Simulation summary

Crystal  System  Theory  Remark  Cl 2p3/2 XPS binding energy referred to the vacuum level of the surface before adsorption and calibrated to a single measured peak [eV]
(101) surface of α-cristobalite SiO2 with a single-silanol density of 4.9 nm⁻²  Cl atom (bonded to Si; accepting an H bond from O; one of 2 alike) of intact adsorbed SiCl2, coverage 0.61 per nm²  PBEsol ΔSCF on r2SCAN+rVV10 geometries  its lab check passed, but had no case like this; at best metastable, as a reacted form is lower  204.72